Relaxed structures from a DFT study of interstitial B in BN (F-43m)

They can include metastable forms, forms that only their symmetry keeps from distorting, and reference structures, such as a clean host or a free molecule. Many lattices were held, and may come from another functional. Learned potentials proposed many of the starting structures, and made any amorphous part.

A supercell with the defect (49 B and 48 N atoms, charge +3), relaxed in r2SCAN:
97
Lattice="7.2196 -3.6098 3.6098 7.2196 -1.8049 -5.4147 0 9.0245 -1.8049" pbc="T T T"
N 6.315 6.32 -6.317
B 5.361 7.166 -5.47
B 7.225 1.815 -5.43
B 9.029 3.618 -5.423
B 7.213 5.398 -5.425
N 8.126 -0.906 -4.526
N 6.316 0.905 -4.527
N 9.925 0.906 -4.508
N 8.125 2.706 -4.511
N 6.318 4.51 -4.515
N 9.93 4.513 -4.514
N 4.515 6.319 -4.516
N 8.126 6.302 -4.516
B 7.218 -0.002 -3.759
B 9.076 1.861 -3.665
B 9.027 -1.811 -3.615
B 10.839 0.011 -3.611
B 5.414 1.808 -3.613
B 12.624 1.809 -3.613
B 3.628 3.603 -3.598
B 7.225 3.625 -3.62
B 10.829 3.612 -3.626
B 5.406 5.396 -3.615
B 9.033 5.397 -3.61
B 3.589 7.209 -3.614
N 11.731 -2.709 -2.706
N 6.342 -0.879 -2.681
N 9.945 -0.906 -2.709
N 13.538 -0.9 -2.705
N 4.499 0.903 -2.708
N 8.097 0.874 -2.679
N 11.735 0.903 -2.708
N 2.706 2.706 -2.707
N 6.316 2.722 -2.709
N 9.925 2.704 -2.711
N 4.512 4.511 -2.706
N 8.126 4.512 -2.708
N 11.735 4.51 -2.706
N 2.702 6.314 -2.712
N 6.314 6.301 -2.704
B 12.627 -3.615 -1.825
B 7.217 -1.957 -1.806
B 10.848 -1.816 -1.798
B 5.266 -0.003 -1.802
B 7.222 -0.002 -1.804
B 9.173 -0.002 -1.803
B 12.637 -0.001 -1.803
B 3.598 1.81 -1.792
B 10.84 1.806 -1.815
B 7.218 1.954 -1.802
B 1.814 3.61 -1.787
B 5.407 3.63 -1.799
B 9.03 3.624 -1.811
B 3.607 5.418 -1.806
B 7.223 5.399 -1.796
B 1.799 7.221 -1.806
N 9.926 -2.708 -0.901
N 4.494 -0.907 -0.898
N 8.099 -0.878 -0.928
N 11.74 -0.909 -0.896
N 2.706 0.904 -0.9
N 6.342 0.876 -0.926
N 9.945 0.904 -0.898
N 0.906 2.709 -0.902
N 4.515 2.707 -0.9
N 8.126 2.721 -0.899
N 2.711 4.514 -0.904
N 6.318 4.515 -0.901
N 9.926 4.51 -0.904
N 0.9 6.318 -0.904
N 4.513 6.322 -0.908
B 10.818 -3.622 -0.004
B 5.405 -1.811 0.007
B 3.589 0.005 0.011
B 1.81 1.811 -0.013
B 9.027 1.81 0.007
B 3.609 3.626 -0.002
B 7.212 3.628 0.009
B 5.411 5.42 -0.004
B 9.076 -1.86 0.055
B 5.361 1.861 0.055
B 7.217 0.002 0.152
N 8.125 -2.705 0.9
N 2.702 -0.898 0.906
N 6.314 -0.905 0.919
N 4.515 0.907 0.901
N 8.126 0.906 0.918
N 6.315 2.707 0.9
N 4.512 4.515 0.899
N 8.119 4.513 0.902
B 9.023 -3.616 1.812
B 3.607 -1.803 1.802
B 7.223 -1.813 1.82
B 5.406 0.006 1.824
B 7.213 1.815 1.822
B 7.212 5.407 1.787
N 6.318 -2.709 2.704

A supercell with the defect (49 B and 48 N atoms, charge +3), relaxed in HSE06:
97
Lattice="7.2196 -3.6098 3.6098 7.2196 -1.8049 -5.4147 0 9.0245 -1.8049" pbc="T T T"
N 6.316 6.32 -6.316
B 5.363 7.168 -5.468
B 7.224 1.815 -5.43
B 9.029 3.618 -5.422
B 7.214 5.398 -5.425
N 8.126 -0.907 -4.527
N 6.315 0.905 -4.528
N 9.925 0.905 -4.508
N 8.124 2.706 -4.511
N 6.318 4.51 -4.515
N 9.93 4.513 -4.514
N 4.516 6.32 -4.515
N 8.127 6.301 -4.517
B 7.218 -0.002 -3.756
B 9.075 1.86 -3.664
B 9.028 -1.812 -3.615
B 10.84 0.01 -3.611
B 5.413 1.809 -3.614
B 12.625 1.808 -3.613
B 3.628 3.604 -3.598
B 7.224 3.625 -3.619
B 10.829 3.612 -3.625
B 5.406 5.396 -3.614
B 9.033 5.397 -3.61
B 3.589 7.21 -3.614
N 11.731 -2.709 -2.706
N 6.343 -0.878 -2.68
N 9.946 -0.907 -2.71
N 13.537 -0.9 -2.705
N 4.499 0.904 -2.709
N 8.096 0.874 -2.678
N 11.735 0.903 -2.708
N 6.315 2.723 -2.71
N 9.925 2.704 -2.71
N 4.511 4.511 -2.706
N 8.126 4.512 -2.708
N 2.703 6.314 -2.711
N 6.313 6.301 -2.704
B 12.627 -3.615 -1.824
B 7.217 -1.954 -1.806
B 10.847 -1.816 -1.799
B 5.268 -0.003 -1.802
B 7.222 -0.002 -1.804
B 9.171 -0.001 -1.803
B 12.637 -0.001 -1.803
B 3.598 1.81 -1.793
B 10.84 1.807 -1.814
B 7.218 1.951 -1.802
B 1.813 3.61 -1.787
B 5.407 3.629 -1.799
B 9.03 3.623 -1.81
B 3.608 5.418 -1.805
B 7.223 5.399 -1.796
B 1.799 7.22 -1.805
N 11.735 -4.514 -0.901
N 9.925 -2.708 -0.902
N 4.494 -0.908 -0.897
N 8.098 -0.877 -0.929
N 11.739 -0.908 -0.897
N 2.706 0.904 -0.901
N 6.343 0.875 -0.927
N 9.946 0.905 -0.898
N 0.906 2.709 -0.902
N 4.515 2.707 -0.9
N 8.127 2.722 -0.898
N 2.711 4.514 -0.903
N 6.317 4.515 -0.901
N 9.926 4.511 -0.904
N 0.901 6.318 -0.903
N 4.512 6.322 -0.907
B 10.818 -3.621 -0.004
B 5.405 -1.811 0.007
B 3.589 0.005 0.011
B 1.81 1.811 -0.013
B 9.028 1.811 0.007
B 3.609 3.625 -0.001
B 7.213 3.628 0.009
B 5.411 5.419 -0.004
B 9.074 -1.858 0.053
B 7.217 0.002 0.149
B 5.362 1.86 0.053
N 8.124 -2.705 0.9
N 2.702 -0.899 0.906
N 6.313 -0.906 0.919
N 9.925 -0.903 0.902
N 4.516 0.906 0.9
N 8.127 0.907 0.918
N 6.316 2.707 0.9
N 4.513 4.515 0.9
N 8.119 4.513 0.902
B 9.023 -3.615 1.811
B 3.607 -1.804 1.802
B 7.223 -1.813 1.82
B 5.406 0.005 1.824
B 7.213 1.815 1.822
B 7.212 5.407 1.787
N 6.317 -2.709 2.705

A supercell with the defect (49 B and 48 N atoms, charge +3), relaxed in PBEsol:
97
Lattice="7.2196 -3.6098 3.6098 7.2196 -1.8049 -5.4147 0 9.0245 -1.8049" pbc="T T T"
N 6.317 6.32 -6.316
B 5.366 7.171 -5.465
B 7.224 1.815 -5.43
B 9.029 3.617 -5.421
B 7.213 5.398 -5.425
N 8.127 -0.908 -4.527
N 6.314 0.906 -4.528
N 9.925 0.904 -4.508
N 8.124 2.705 -4.51
N 6.318 4.51 -4.515
N 9.931 4.512 -4.514
N 4.516 6.32 -4.514
N 8.127 6.301 -4.518
B 7.218 -0.002 -3.758
B 9.071 1.856 -3.66
B 9.028 -1.812 -3.616
B 10.84 0.01 -3.612
B 5.412 1.809 -3.614
B 12.625 1.808 -3.612
B 3.627 3.604 -3.598
B 7.224 3.625 -3.62
B 10.829 3.611 -3.624
B 5.406 5.396 -3.614
B 9.033 5.397 -3.61
B 3.589 7.21 -3.614
N 11.731 -2.709 -2.707
N 6.339 -0.881 -2.684
N 9.946 -0.908 -2.711
N 13.537 -0.9 -2.705
N 4.498 0.906 -2.71
N 8.1 0.877 -2.682
N 11.735 0.903 -2.708
N 6.314 2.723 -2.711
N 9.925 2.704 -2.709
N 4.511 4.512 -2.705
N 8.125 4.512 -2.708
N 2.703 6.314 -2.71
N 6.312 6.3 -2.703
B 12.626 -3.616 -1.824
B 7.217 -1.955 -1.806
B 10.847 -1.816 -1.799
B 5.267 -0.002 -1.802
B 7.222 -0.001 -1.804
B 9.172 -0.001 -1.804
B 12.636 -0.001 -1.803
B 3.597 1.811 -1.794
B 10.841 1.808 -1.814
B 7.218 1.953 -1.802
B 1.813 3.61 -1.787
B 5.407 3.629 -1.799
B 9.03 3.624 -1.81
B 3.607 5.417 -1.805
B 7.223 5.399 -1.796
B 1.8 7.22 -1.805
N 11.734 -4.513 -0.901
N 9.925 -2.707 -0.903
N 4.494 -0.908 -0.896
N 8.102 -0.88 -0.926
N 11.739 -0.907 -0.898
N 2.706 0.904 -0.901
N 6.34 0.879 -0.923
N 9.946 0.906 -0.897
N 0.906 2.708 -0.902
N 4.515 2.706 -0.901
N 8.127 2.722 -0.897
N 2.711 4.514 -0.902
N 6.317 4.515 -0.9
N 9.926 4.511 -0.904
N 0.901 6.318 -0.903
N 4.512 6.321 -0.906
B 10.817 -3.62 -0.005
B 9.07 -1.855 0.05
B 5.405 -1.812 0.007
B 3.589 0.005 0.011
B 1.811 1.811 -0.013
B 9.028 1.811 0.008
B 3.609 3.624 -0.001
B 7.212 3.628 0.009
B 5.411 5.418 -0.003
B 3.607 7.22 -0.002
B 7.217 0.002 0.15
B 5.365 1.857 0.05
N 8.123 -2.705 0.9
N 2.703 -0.9 0.905
N 6.312 -0.907 0.919
N 9.925 -0.902 0.902
N 4.516 0.905 0.9
N 8.127 0.908 0.918
N 6.317 2.707 0.9
N 4.513 4.515 0.9
N 8.12 4.513 0.902
B 9.023 -3.615 1.811
B 7.223 -1.814 1.82
B 5.406 0.005 1.824
B 7.213 1.815 1.822
B 7.213 5.406 1.787
N 6.317 -2.71 2.705

A supercell with the defect (49 B and 48 N atoms, charge +3), relaxed in RPBE:
97
Lattice="7.2196 -3.6098 3.6098 7.2196 -1.8049 -5.4147 0 9.0245 -1.8049" pbc="T T T"
N 6.317 6.32 -6.316
B 5.365 7.17 -5.467
B 7.224 1.815 -5.43
B 9.029 3.617 -5.421
B 7.213 5.398 -5.425
N 8.127 -0.907 -4.527
N 6.314 0.906 -4.528
N 9.925 0.904 -4.508
N 8.124 2.706 -4.511
N 6.318 4.51 -4.515
N 9.93 4.512 -4.514
N 4.516 6.32 -4.514
N 8.127 6.301 -4.518
B 7.218 -0.002 -3.757
B 9.073 1.858 -3.662
B 9.028 -1.812 -3.616
B 10.84 0.01 -3.612
B 5.413 1.809 -3.614
B 12.625 1.808 -3.612
B 3.627 3.604 -3.598
B 7.224 3.625 -3.619
B 10.829 3.611 -3.624
B 5.406 5.396 -3.614
B 9.033 5.397 -3.61
B 3.59 7.21 -3.614
N 11.731 -2.709 -2.707
N 6.338 -0.882 -2.685
N 9.946 -0.908 -2.711
N 13.537 -0.9 -2.705
N 4.499 0.905 -2.71
N 8.1 0.878 -2.683
N 11.735 0.903 -2.708
N 6.314 2.723 -2.711
N 9.925 2.704 -2.709
N 4.511 4.512 -2.706
N 8.125 4.512 -2.708
N 2.703 6.314 -2.71
N 6.312 6.301 -2.703
B 12.627 -3.615 -1.824
B 7.217 -1.955 -1.806
B 10.847 -1.816 -1.799
B 5.268 -0.002 -1.802
B 7.222 -0.002 -1.804
B 9.171 -0.001 -1.804
B 12.636 -0.001 -1.803
B 3.597 1.81 -1.793
B 10.84 1.807 -1.814
B 7.218 1.952 -1.802
B 1.813 3.61 -1.787
B 5.407 3.629 -1.799
B 9.03 3.624 -1.81
B 3.607 5.418 -1.805
B 7.223 5.399 -1.796
B 1.8 7.22 -1.805
N 11.734 -4.513 -0.901
N 9.925 -2.707 -0.903
N 4.494 -0.908 -0.896
N 8.102 -0.881 -0.925
N 11.739 -0.908 -0.897
N 2.706 0.904 -0.901
N 6.339 0.88 -0.922
N 9.946 0.906 -0.897
N 0.906 2.708 -0.902
N 4.515 2.707 -0.901
N 8.127 2.722 -0.897
N 2.711 4.514 -0.903
N 6.317 4.515 -0.9
N 9.926 4.511 -0.904
N 0.901 6.318 -0.903
N 4.512 6.321 -0.906
B 10.817 -3.621 -0.005
B 5.405 -1.811 0.007
B 3.589 0.005 0.011
B 1.81 1.811 -0.013
B 9.028 1.811 0.008
B 3.609 3.625 -0.001
B 7.212 3.628 0.009
B 5.411 5.419 -0.004
B 9.072 -1.856 0.052
B 7.217 0.002 0.149
B 5.364 1.858 0.052
N 8.123 -2.705 0.9
N 2.703 -0.899 0.905
N 6.312 -0.907 0.919
N 9.925 -0.902 0.902
N 4.516 0.905 0.9
N 8.127 0.908 0.918
N 6.317 2.707 0.9
N 4.513 4.515 0.9
N 8.12 4.513 0.902
B 9.023 -3.615 1.811
B 3.607 -1.804 1.802
B 7.223 -1.813 1.82
B 5.406 0.005 1.824
B 7.213 1.815 1.822
B 7.212 5.407 1.787
N 6.317 -2.709 2.705
